Simulation summary

Crystal	Space group	Case	Method	Remark	Result
CrFeNi6	P4/mmm, No. 123	-	PET-OMat-S (machine-learned potential)	-	lowest optical-branch frequency at the BZ center (negative for an imaginary mode) 151.9 1/cm
L12 TiPd3	Pm-3m	-1.2% biaxial strain in the (111) plane	MEAM (force field)	-	lowest optical-branch frequency at the BZ center (negative for an imaginary mode) 135.2 1/cm
In2Ti2O7	C2/m	-	DFT-PBEsol	-	lowest optical-branch frequency at the BZ center (negative for an imaginary mode) 100.8 1/cm; relative permittivity εr (electronic contribution, averaged over directions) 4.551; static refractive index n(0) averaged over directions 2.133
V2Ag5	I4/mmm, No. 139	-	MACE-MPA-0 (machine-learned potential)	doubtful: it relaxed to a cell whose proportions differ from the given one's by over 8%	lowest optical-branch frequency at the BZ center (negative for an imaginary mode) 43.18 1/cm
AlMo5W3	Imm2, No. 44	-	EAM (force field)	-	lowest optical-branch frequency at the BZ center (negative for an imaginary mode) 105.7 1/cm
Na5NpO6	C2/m, No. 12	(100) biaxial strain, ε∥ = +2.25%, ε⊥ = 0	DFT-PBEsol	-	lowest optical-branch frequency at the BZ center (negative for an imaginary mode) 47.60 1/cm; relative permittivity εr (electronic contribution, averaged over directions) 3.351; static refractive index n(0) averaged over directions 1.831
Pd2AgSn	P4/mmm, No. 123	-	PET-OMat-S (machine-learned potential)	-	lowest optical-branch frequency at the BZ center (negative for an imaginary mode) 82.55 1/cm
AuCdAlTe3	Cm, No. 8	-	PET-MAD-S 1.6 (machine-learned potential)	-	lowest optical-branch frequency at the BZ center (negative for an imaginary mode) 26.25 1/cm